formula  space group  measured  method  remark  formation energy from the elements [eV/atom]
InGaAsP  I212121  -  r2SCAN+D3(BJ)  doubtful: it includes the strain energy of another functional's geometry  -0.4
V₂GaInO₈  C2/m  -  r2SCAN meta-GGA  -  -2.3
Cd₆S₃SeTe₂  C2/m  -  PET-OMat-S (machine-learned potential)  -  -0.4
aluminum thiophosphate  I4̄  -  PET-OMat-S (machine-learned potential)  -  -0.6
GaAuTi₄C₂  P6̄m2  -  SevenNet-0 (machine-learned potential)  -  -0.8
NbTaSnS₅O  Cm  -  SevenNet-0 (machine-learned potential)  -  -1.0
ZnCsSbBr₄Cl₂  C2  -  DFT-LDA  doubtful: it includes the strain energy of another functional's geometry  -1.3
GeN  Pnnm  -  PET-OMat-S (machine-learned potential)  -  0.0
Cu₃PdHf₂  P4mm  -  DFT-LDA  doubtful: it includes the strain energy of another functional's geometry  -0.3
ZnAg₂Ti  I4/mmm  -  r2SCAN-L  -  0.1
AlGa₂B₂As₅  R3m  -  HSE06 hybrid DFT  -  -0.1
Sn₃S₂Se  Cmcm  -  DFT (PBEsol)  -  -0.4
AlB₇P₈  P3m1  -  DFT (PBEsol)  -  -0.3
In₃ZnBa  I4mm  -  DFT (PBEsol)  -  -0.4
SbS₂  C2/m  -  SevenNet-0+D3(BJ) (machine-learned potential)  -  -0.3
HgPb₃Te₄  Pm  -  DFT-LDA  doubtful: it includes the strain energy of another functional's geometry  -0.1
Co₈LuYb₃  P4̄m2  -  optB88-vdW  doubtful: it includes the strain energy of another functional's geometry  -0.2
AlLiRb₂F₆  P3̄m1  -  SevenNet-l3i5 (machine-learned potential)  -  -3.2
titanium monoboride  I4₁/amd  TiB (orthorhombic, Pnma): formation enthalpy = -160.2 kJ/mol, or -0.8302 eV/atom (298 K)  HSE06 hybrid DFT  doubtful: it includes the strain energy of another functional's geometry  -0.9
AlCu₂Nb  P6₃/mmc  -  r2SCAN-L  doubtful: it includes the strain energy of another functional's geometry  -0.1
Au2GeSb  R3m  -  MACE-MPA-0 (machine-learned potential)  -  0.0
PbSn4SeTe4  I4/mmm  -  PET-MAD-S 1.6 (machine-learned potential)  -  -0.4
SnB₂TiS₆  R3̄  -  r2SCAN meta-GGA  -  -0.7
Zn₄PbSe₂Te₃  R3m  -  HSE06 hybrid DFT  -  -0.6
ScZrY₂P₂  Immm  -  HSE06 hybrid DFT  -  -1.1
Al₂AgAu  P4/mmm  -  HSE06 hybrid DFT  doubtful: it includes the strain energy of another functional's geometry  -0.1
LaCsS₂  R3̄m  -  PET-OMat-S (machine-learned potential)  -  -1.9
Al₃Cu₂CoCa₃Sr₃  Cm  -  HSE06 hybrid DFT  -  0.0
CdSn4S5  I4  -  vdW-DF3-opt1  -  -0.6
Hf3ZrV2N6  P-6m2  -  SCAN  doubtful: it includes the strain energy of another functional's geometry  -1.5
AlGa₂SbTe₃  Cm  -  DFT-LDA  -  -0.3
AlIrZr  P6₃/mmc  -  SCAN+rVV10  -  -0.9